Within GGA-PBEsol, the point defect Sn_Pt in Cu3Au-type Cu3Pt (1 out of 8) is found to have a density of states within about 0.4 eV of the Fermi level of 0.313 states/eV per atom.